Simulation summary

Q: What does PBE+U give for Rb2MnFeF8 [P2_1/c, #14]?
A: The lattice parameter a is 6.248 Å, the unit-cell parameter b is 7.870 Å, the lattice parameter c is 7.838 Å and the β (conventional cell) is 90.70 deg.